1. InScSe2(11-20) surface in R-3m, film 5.8 angstroms in thickness: MS2 IP 4.34 eV
2. Ni3Co3Mn2 in P4mm: HSE06 (remark: doubtful: the cell isn't fully relaxed) formation energy from the elements -0.22 eV/atom
3. IrCo2Cr9 in Immm: PBEsol formation energy from the elements 0.09 eV/atom
4. Al3In3As2Sb4 in Cm, neutral aluminum vacancy (V_Al) (next to 2 As and 2 Sb), supercell of 36 atoms: HSE06 calculated largest eigenvalue gap in the neighborhood of the Fermi level 0.710 eV, calculated HOMO-LUMO gap 0.000 eV
5. NiGdO3 in Pnma, nitrogen substitutional on oxygen (N_O) (4-fold site), substituted fraction x = 1/24: r²SCAN (remark: doubtful) net spin magnetisation per cell 63 Bohr magnetons
6. InAuTe2(0 0 1) surface in I-42m, film 13.8 angstroms in thickness: HSE06 average nearest-neighbor distance 2.645 Å, height difference between the highest and lowest nuclei in the film 11.12 Å, minimum interatomic distance 2.569 Å
7. NiScP(0 0 1) surface in Pnma, film 3.5 angstroms in thickness: HSE06 (remark: doubtful: it includes the strain energy of another functional's geometry) surface energy γ 1.89 J/m^2
8. Nb5Te(0 1 0) surface in Cmmm, film 13.7 angstroms in thickness: r²SCAN surface energy γ 2.88 J/m^2
9. BiSb3Te6, (010) film, thickness t ≈ 8 Å (ordered-cell indices): PBEsol cell parameter a 12.56 Å, cell parameter along the b axis 13.06 Å, average nearest-neighbor distance 2.857 Å, geometric thickness (center to center of the outermost atoms) 7.733 Å
10. VNbTa2S10 in Pm: r2SCAN+D3(BJ) formation energy from the elements -0.84 eV/atom
11. 6H-RuBaO3 in P6_3/mmc: r²SCAN density of electronic states g(E) within roughly 0.4 eV on either side of the Fermi level 0.645 states/eV per atom
12. In4Ag2Au3 in P3m1, neutral indium on the gold site (In_Au) (next to 4 Ag and 4 In), supercell of 36 atoms: rMS-RPBEl density of electronic states g(E) within roughly 0.4 eV on either side of the Fermi level 0.337 states/eV per atom
13. MnFe5Ni6 in C2/m, (100) surface, 12.2 Å film: PBEsol net magnetization 1.62 Bohr magnetons per atom
14. InNaK2Br4 in P2/m, lead substitutional on indium (Pb_In), substituted fraction x = 1/4: r²SCAN ΔE_sub 1.06 eV
15. ScMgNO in P4/mmm, neutral oxygen vacancy (V_O), 32-atom supercell, referenced to the pure elements: r²SCAN defect formation enthalpy ΔHf 7.06 eV
16. Ti in P6/mmm, Sc substituting for Ti (14-fold site), 1 in 36: PET-OMat-S (machine-learned potential) ΔE_sub 0.30 eV
17. Sc2TaNbGe2 in P-4m2, (001) surface, 14.7 Å film: vdW-DF-C09 calculated E_gap 0.00 eV
18. Al5CoIr4(1 1 0) surface in P4/mmm, film 6.3 angstroms in thickness: r²SCAN (remark: doubtful) surface energy γ 2.26 J/m^2
19. AlPdGd, (10-10) film, about 12 Å thick, with lutetium in place of the outermost gadolinium: HSE06 net magnetization 1.64 Bohr magnetons per atom
20. NiAgF2 in R-3m: HSE06 net magnetization 0.50 Bohr magnetons per atom
21. GaZnRhIr in F-43m: SevenNet-l3i5 (machine-learned potential) formation energy from the elements -0.49 eV/atom
22. PtRu(10-11) surface in R-3m, film 7.0 angstroms in thickness: r2SCAN+SOC work function 5.30 eV
23. Pt2Sn2TiSe10, neutral selenium vacancy (V_Se) (next to 1 Sn and 2 Ti) in a sheet, 30-atom supercell, referenced to the pure elements: r2SCAN+D3(BJ)-ATM (remark: doubtful: it includes the strain energy of another functional's geometry) defect formation enthalpy ΔHf 1.88 eV
24. LaAgO in P4/nmm, Mn substituting for Ag, 1 in 8: PBEsol+U (remark: doubtful: the moment doesn't fit the electron count, so bands are partly filled on this k-mesh) net spin magnetisation per cell 5.055 Bohr magnetons, maximum spin magnetic moment on a single atom 4.595 Bohr magnetons
25. HfBa2Se4 in P2_1/m: HSE06 cell parameter a 7.470 Å, cell parameter along the b axis 7.302 Å, c-axis lattice parameter 9.163 Å, D_calc 5.390 g/cc, average nearest-neighbor distance 2.712 Å, lattice angle β of the conventional cell 108.5 deg
26. Sn3ZnAu3(11-20) surface in R-3, film 7.9 angstroms in thickness: sX-LDA (remark: doubtful) density of electronic states g(E) within roughly 0.2 eV on either side of the Fermi level 0.338 states/eV per atom
27. Sb6Se6TeS2 in Cm: r2SCAN+D3(BJ) formation energy from the elements -0.26 eV/atom
28. Ti4Ru5Ge in P4/mmm, (101) surface, 6.0 Å film: r²SCAN average nearest-neighbor distance 2.449 Å, height difference between the highest and lowest nuclei in the film 5.067 Å, minimum interatomic distance 2.385 Å
29. InAu2Pd(1 0 0) surface in I-4m2, film 4.1 angstroms in thickness: r²SCAN surface energy γ 1.07 J/m^2
30. GeAs2Te4 in R-3m, sheet, 1-layer-thick film: r2SCAN+rVV10 cleaving energy 0.34 J/m^2
31. VNa2KO4(1 0 0) surface in I-42m, film 5.7 angstroms in thickness: HSE03 conduction band minimum below the vacuum level 1.81 eV
32. GeO2(1 0 0) surface in Pnma, film 9.7 angstroms in thickness: revTPSS (remark: doubtful: it includes the strain energy of another functional's geometry) surface energy γ 1.08 J/m^2